A Zn atom (neighbours O at 1.98, 1.99, 2.07 and 2.30 Å; H at 1.65 Å; nearest metal Zn at 2.61 Å; 1.65 Å from the defect) at interstitial H (charge -1; as H on metal; nearest metals Zn at 1.7 Å, Zn at 1.7 Å, Ga at 2.9 Å, Zn at 3.1 Å and Ga at 3.4 Å) in amorphous In-Ga-Zn oxide (In:Ga:Zn = 1:3:6) was studied in r²SCAN ΔSCF (remark: not checked against measurements; a learned potential made the glass; usually not the lowest form at this charge; without the cell's charged background, about 0.2 eV higher per unit of positive charge), where its Zn 2p BE shift vs. mean Zn BE of the defect-free film equals -0.17 eV.
A Zn atom (bonded to 4 O at 1.89 to 2.08 Å and 1 F at 2.18 Å; bonded to the added F; 6.6 Å into the amorphous InGaZnO4 from the interface) at Sn on Ga's site with added F (charge 0; 5.0 Å into the amorphous InGaZnO4 from the interface) in a stack of SiO2 on InGaZnO4 (both amorphous, model 2) was studied in HSE06 ΔSCF (remark: atoms' shifts narrowly missed their lab check; one small model of the interface), where its Zn 2p binding energy shift with respect to the same atom without the defect equals -0.25 eV.
Within PBEsol ΔSCF on HSE06 geometries, a Zn atom (bonded to 4 O at 1.87 to 2.16 Å; 2.3 Å from the defect's centre; 0.8 Å into the amorphous InGaZnO4 from the interface) at an O vacancy (charge +2; 0.2 Å into the amorphous InGaZnO4 from the interface) in a stack of amorphous Al2O3 on amorphous InGaZnO4 (remark: atoms' shifts narrowly missed their lab check; one small model of the interface; includes a wider rearrangement of the stack) is found to have a Zn 2p binding energy shift with respect to the same atom without the defect of 0.78 eV, an initial-state Zn 2p binding energy shift relative to the same atom in the defect-free structure of 0.84 eV and a contribution of final-state screening to the zinc 2p XPS shift compared with the same atom without the defect of -0.06 eV.
A Zn atom (neighbours O at 1.89, 1.96 and 1.97 Å; H at 1.73 Å; nearest metal In at 2.98 Å; 1.73 Å from the defect) at interstitial H (charge -1; as H on metal; nearest metals Zn at 1.7 Å, In at 2.1 Å, In at 2.2 Å, In at 3.0 Å and In at 3.0 Å) in amorphous indium zinc oxide with an atomic In:Zn ratio of 2:1 was studied in r²SCAN ΔSCF (remark: not checked against measurements; a learned potential made the glass; usually not the lowest form at this charge; without the cell's charged background, about 0.2 eV higher per unit of positive charge), where its Zn 2p BE shift vs. mean Zn BE of the defect-free film equals 0.00 eV.
A metal with a share of the trapped electrons at an O vacancy holding one H (charge -1; with two electrons trapped on metals) in In-Ga-Zn oxide (amorphous, 2:1:2 metal atomic ratio) was studied in r²SCAN ΔSCF (remark: not checked against measurements; a learned potential made the glass; without the cell's charged background, about 0.2 eV higher per unit of positive charge; most sites may ionize in a larger cell; some sites include a lasting rearrangement of the glass; most sites are probably less stable than at charge +1), where its site-averaged Zn 2p CLS (5 Zn sites, site BE minus mean Zn BE in the defect-free film) equals 0.03 eV, its Zn 2p BE shift vs. the defect-free film's Zn mean (lowest of 5 Zn sites) equals -0.39 eV and its Zn 2p core-level shift (CLS) from the mean Zn 2p BE of the defect-free film, maximum across the 5 sites that are Zn equals 0.47 eV.
Within HSE06 ΔSCF on r²SCAN geometries, the nearest metal to an H on metal at interstitial H (charge -1) in In-Ga-Zn oxide (amorphous, 5:1:6 metal atomic ratio) (remark: not checked against measurements; a learned potential made the glass; without the cell's charged background, about 0.2 eV higher per unit of positive charge; some sites include a lasting rearrangement of the glass; most sites probably have a lower form) is found to have a ΔBE(Zn 2p) vs. the defect-free film's Zn mean, avg. of the 14 sites bonded to 3 O + 1 H of 0.11 eV and a ΔBE(Zn 2p) vs. the defect-free film's Zn mean, avg. of the 4 sites bonded to 4 O + 1 H of 0.03 eV.
Within HSE06 ΔSCF on r²SCAN geometries, a Zn atom (neighbours O at 1.89, 1.96, 2.00 and 2.11 Å; nearest metal Zn at 3.19 Å; 2.59 Å from the defect) at interstitial H (charge +1; as a hydroxyl; nearest metals Zn at 2.4 Å, Zn at 2.6 Å, Ga at 2.6 Å, In at 2.8 Å and Ga at 2.8 Å) in In-Ga-Zn oxide (amorphous, 1:1:2 metal atomic ratio) (remark: not checked against measurements; a learned potential made the glass; without the cell's charged background, about 0.2 eV higher per unit of positive charge) is found to have a Zn 2p BE shift vs. mean Zn BE of the defect-free film of 0.09 eV.
Within LAK ΔSCF on r²SCAN geometries, a Zn atom (neighbours O at 1.93, 1.94, 2.01 and 2.05 Å; nearest metal Zn at 2.85 Å; 2.39 Å from the defect) at interstitial H (charge +1; as a hydroxyl; nearest metals Zn at 2.4 Å, Zn at 2.4 Å, Zn at 2.5 Å, Zn at 2.6 Å and In at 2.8 Å) in amorphous indium zinc oxide with an atomic In:Zn ratio of 1:2 (remark: not checked against measurements; a learned potential made the glass; without the cell's charged background, about 0.2 eV higher per unit of positive charge) is found to have a Zn 2p BE shift vs. mean Zn BE of the defect-free film of 0.35 eV.
A Zn atom (neighbours O at 1.91, 1.93 and 2.02 Å; H at 1.71 Å; nearest metal Zn at 2.72 Å; 1.71 Å from the defect) at interstitial H (charge -1; as H on metal; nearest metals Zn at 1.7 Å, In at 1.9 Å, Zn at 2.7 Å, Zn at 2.8 Å and Zn at 3.0 Å) in amorphous In-Zn oxide (In:Zn = 1:5) was studied in LAK ΔSCF on r²SCAN geometries (remark: not checked against measurements; a learned potential made the glass; usually not the lowest form at this charge; includes a lasting rearrangement of the glass; without the cell's charged background, about 0.2 eV higher per unit of positive charge), where its Zn 2p BE shift vs. mean Zn BE of the defect-free film equals 0.07 eV.
A Zn atom (with a share of the trapped electrons; neighbours O at 1.90, 2.03 and 2.15 Å; nearest metal Ga at 2.41 Å; 1.73 Å from the defect) at an O vacancy (charge 0; the missing O was bonded to 2 In, 1 Ga and 1 Zn; nearest metals Zn at 1.7 Å, Ga at 2.0 Å, In at 2.4 Å, In at 2.6 Å and Ga at 3.2 Å) in In-Ga-Zn oxide (amorphous, 4:1:1 metal atomic ratio) was studied in LAK ΔSCF on r²SCAN geometries (remark: not checked against measurements; a learned potential made the glass), where its Zn 2p BE shift vs. mean Zn BE of the defect-free film equals 0.27 eV.
Within HSE06 ΔSCF on r²SCAN geometries, a random atom in In-Ga-Zn oxide (amorphous, 5:1:3 metal atomic ratio) (no defects) (remark: not checked against measurements; a learned potential made the glass) is found to have a ΔBE(Zn 2p) relative to the Zn mean in the defect-free film (max of 12 sites) of 0.58 eV, a site-to-site variation (1σ) in the Zn 2p core-level shift across 12 sites of 0.26 eV, a mean Zn 2p binding energy of the 9 sites bound to 4 O minus that of all Zn atoms in the defect-free film of -0.05 eV and a mean Zn 2p binding energy of the 3 sites bound to 5 O minus that of all Zn atoms in the defect-free film of -0.12 eV.
A Zn atom (neighbours O at 1.85, 1.86 and 1.92 Å; nearest metal Ga at 3.00 Å; 3.15 Å from the defect) at interstitial H (charge +1; as a hydroxyl; nearest metals Ga at 2.5 Å, In at 2.7 Å, In at 3.0 Å, Zn at 3.0 Å and Ga at 3.1 Å) in In-Ga-Zn oxide (amorphous, 1:2:1 metal atomic ratio) was studied in HSE06 ΔSCF on r²SCAN geometries (remark: not checked against measurements; a learned potential made the glass; without the cell's charged background, about 0.2 eV higher per unit of positive charge), where its Zn 2p BE shift vs. mean Zn BE of the defect-free film equals 0.50 eV.